a mean-field microkinetic model on optB88-vdW//rev-vdW-DF2 (worse than guessing on published processes) run on thermal ALD of Mo2N on Mo/N-terminated β-Mo2N(001) from Mo(C6H6)2, then NH3, doses: 10 Pa for 2 s then 100 Pa for 10 s, with 5 s purges (remark: this model missed its lab check; the model lacks some of a nitride's states, so a lack of growth may be false; the model has no sink for the precursor's carbon, so any that stays limits growth; saturation is unsure, as dense layers rebuild the surface; no growth of Mo2N; that may be false, as this functional puts deposition too far uphill; the lack of growth may be false, as a ligand can't leave in the model) finished: net growth per cycle (GPC) of Mo at 100 °C = 0.00 atoms/nm², net growth per cycle (GPC) of N at 100 °C = 0.00 atoms/nm²
a mean-field microkinetic model on rev-vdW-DF2 (worse than guessing on published processes) run on thermal ALD of Mo on Mo(110) from Mo(C6H6)2, then H2, doses: 10 Pa for 2 s then 100 Pa for 10 s, with 5 s purges (remark: this model missed its lab check; the model has no sink for the precursor's carbon, so any that stays limits growth; by-products leave only because the model's crowding weakens their binding; self-limited growth, with solid MoC favoured) finished: net growth per cycle (GPC) of Mo at 100 °C = 5.1 atoms/nm²